{"formula": "gas-phase reaction ScCl2(OtBu) → ScCl2 + OtBu", "xc": "a collision-limit estimate on ωB97M(2)//PBE0-D3(BJ)", "remark": "not checked against measurements", "common logarithm of an upper bound on the high-pressure-limit rate constant in s⁻¹ at 200 °C": -37.4, "common logarithm of an upper bound on the high-pressure-limit rate constant in s⁻¹ at 300 °C": -27.6, "common logarithm of an upper bound on the high-pressure-limit rate constant in s⁻¹ at 400 °C": -20.7}
{"formula": "gas-phase reaction InCl2(OMe) → InCl2 + OMe", "xc": "a collision-limit estimate on ωB97M(2)//PBE0-D3(BJ)", "remark": "not checked against measurements", "common logarithm of an upper bound on the high-pressure-limit rate constant in s⁻¹ at 200 °C": -13.4, "common logarithm of an upper bound on the high-pressure-limit rate constant in s⁻¹ at 300 °C": -7.8, "common logarithm of an upper bound on the high-pressure-limit rate constant in s⁻¹ at 400 °C": -3.9}
{"formula": "gas-phase reaction Lu(OMe)3 → Lu(OMe)2 + OMe", "xc": "a collision-limit estimate on CCSD(T)//PBE0-D3(BJ)", "remark": "not checked against measurements", "common logarithm of an upper bound on the high-pressure-limit rate constant in s⁻¹ at 200 °C": -31.8, "common logarithm of an upper bound on the high-pressure-limit rate constant in s⁻¹ at 300 °C": -23.2, "common logarithm of an upper bound on the high-pressure-limit rate constant in s⁻¹ at 400 °C": -17.1}
{"formula": "gas-phase reaction HfPh4 → HfPh3 + Ph", "xc": "a collision-limit estimate on PBE0-D3(BJ)", "remark": "not checked against measurements", "common logarithm of an upper bound on the high-pressure-limit rate constant in s⁻¹ at 200 °C": -21.4, "common logarithm of an upper bound on the high-pressure-limit rate constant in s⁻¹ at 300 °C": -14.1, "common logarithm of an upper bound on the high-pressure-limit rate constant in s⁻¹ at 400 °C": -9.0}
{"formula": "the gas-phase reaction BF(OH)2 → B(OH)2 + F", "xc": "a collision-limit estimate on r2SCAN-D4//PBE0-D3(BJ)", "remark": "not checked against measurements", "common logarithm of an upper bound on the high-pressure-limit rate constant in s⁻¹ at 200 °C": -58.4, "common logarithm of an upper bound on the high-pressure-limit rate constant in s⁻¹ at 300 °C": -45.2, "common logarithm of an upper bound on the high-pressure-limit rate constant in s⁻¹ at 400 °C": -35.9}
{"formula": "gas-phase reaction TaI4 → TaI3 + I", "xc": "a collision-limit estimate on CCSD(T)//PBE0-D3(BJ)", "remark": "not checked against measurements", "common logarithm of an upper bound on the high-pressure-limit rate constant in s⁻¹ at 200 °C": -15.9, "common logarithm of an upper bound on the high-pressure-limit rate constant in s⁻¹ at 300 °C": -10.0, "common logarithm of an upper bound on the high-pressure-limit rate constant in s⁻¹ at 400 °C": -5.9}
{"formula": "gas-phase reaction MnCp(C2H4)(CO)2 → MnCp(CO)2 + C2H4", "xc": "a collision-limit estimate on ωB97M-V//PBE0-D3(BJ)", "remark": "not checked against measurements; unsure, as CCSD(T) disagrees; a ground state's spin is unsure", "common logarithm of an upper bound on the high-pressure-limit rate constant in s⁻¹ at 200 °C": 7.6, "common logarithm of an upper bound on the high-pressure-limit rate constant in s⁻¹ at 300 °C": 9.8, "common logarithm of an upper bound on the high-pressure-limit rate constant in s⁻¹ at 400 °C": 11.2}
{"formula": "gas-phase reaction Nb(vinyl)Cl4 → NbCl4 + vinyl", "xc": "a collision-limit estimate on CCSD(T)//PBE0-D3(BJ)", "remark": "not checked against measurements", "common logarithm of an upper bound on the high-pressure-limit rate constant in s⁻¹ at 200 °C": -3.3, "common logarithm of an upper bound on the high-pressure-limit rate constant in s⁻¹ at 300 °C": 0.5, "common logarithm of an upper bound on the high-pressure-limit rate constant in s⁻¹ at 400 °C": 3.2}
{"formula": "the gas-phase reaction InMe2(SH) → InMe2 + SH", "xc": "a collision-limit estimate on PBE0-D3(BJ)", "remark": "not checked against measurements", "common logarithm of an upper bound on the high-pressure-limit rate constant in s⁻¹ at 200 °C": -18.9, "common logarithm of an upper bound on the high-pressure-limit rate constant in s⁻¹ at 300 °C": -12.6, "common logarithm of an upper bound on the high-pressure-limit rate constant in s⁻¹ at 400 °C": -8.1}
{"formula": "the gas-phase reaction Si(NCO)4 → Si(NCO)3 + NCO", "xc": "a collision-limit estimate on CCSD(T)//PBE0-D3(BJ)", "remark": "not checked against measurements", "common logarithm of an upper bound on the high-pressure-limit rate constant in s⁻¹ at 200 °C": -37.9, "common logarithm of an upper bound on the high-pressure-limit rate constant in s⁻¹ at 300 °C": -27.9, "common logarithm of an upper bound on the high-pressure-limit rate constant in s⁻¹ at 400 °C": -20.9}
{"formula": "the gas-phase reaction SeCl(SH) → SeCl + SH", "xc": "a collision-limit estimate on r2SCAN-D4//PBE0-D3(BJ)", "remark": "not checked against measurements", "common logarithm of an upper bound on the high-pressure-limit rate constant in s⁻¹ at 200 °C": -9.8, "common logarithm of an upper bound on the high-pressure-limit rate constant in s⁻¹ at 300 °C": -5.2, "common logarithm of an upper bound on the high-pressure-limit rate constant in s⁻¹ at 400 °C": -2.0}
{"formula": "gas-phase reaction InMe2(OH) → InMe2 + OH", "xc": "a collision-limit estimate on CCSD(T)//PBE0-D3(BJ)", "remark": "not checked against measurements", "common logarithm of an upper bound on the high-pressure-limit rate constant in s⁻¹ at 200 °C": -25.5, "common logarithm of an upper bound on the high-pressure-limit rate constant in s⁻¹ at 300 °C": -17.9, "common logarithm of an upper bound on the high-pressure-limit rate constant in s⁻¹ at 400 °C": -12.6}
{"formula": "gas-phase reaction SiCl(OMe)3 → SiCl(OMe)2 + OMe", "xc": "a collision-limit estimate on r2SCAN-D4//PBE0-D3(BJ)", "remark": "not checked against measurements", "common logarithm of an upper bound on the high-pressure-limit rate constant in s⁻¹ at 200 °C": -32.5, "common logarithm of an upper bound on the high-pressure-limit rate constant in s⁻¹ at 300 °C": -23.4, "common logarithm of an upper bound on the high-pressure-limit rate constant in s⁻¹ at 400 °C": -17.0}
{"formula": "gas-phase reaction TiCpH3 → TiCpH2 + H", "xc": "a collision-limit estimate on ωB97M-V//PBE0-D3(BJ)", "remark": "not checked against measurements", "common logarithm of an upper bound on the high-pressure-limit rate constant in s⁻¹ at 200 °C": -7.1, "common logarithm of an upper bound on the high-pressure-limit rate constant in s⁻¹ at 300 °C": -2.7, "common logarithm of an upper bound on the high-pressure-limit rate constant in s⁻¹ at 400 °C": 0.4}
{"formula": "gas-phase reaction SbH2(NEtMe) → SbH2 + NEtMe", "xc": "a collision-limit estimate on r2SCAN-D4//PBE0-D3(BJ)", "remark": "not checked against measurements", "common logarithm of an upper bound on the high-pressure-limit rate constant in s⁻¹ at 200 °C": -0.6, "common logarithm of an upper bound on the high-pressure-limit rate constant in s⁻¹ at 300 °C": 2.7, "common logarithm of an upper bound on the high-pressure-limit rate constant in s⁻¹ at 400 °C": 5.1}
{"formula": "gas-phase reaction Co(CO)2(NO)(NH3) → Co(CO)2(NO) + NH3", "xc": "a collision-limit estimate on r2SCAN-D4//PBE0-D3(BJ)", "remark": "not checked against measurements; the program warned about an electronic state", "common logarithm of an upper bound on the high-pressure-limit rate constant in s⁻¹ at 200 °C": 5.2, "common logarithm of an upper bound on the high-pressure-limit rate constant in s⁻¹ at 300 °C": 7.3, "common logarithm of an upper bound on the high-pressure-limit rate constant in s⁻¹ at 400 °C": 8.8}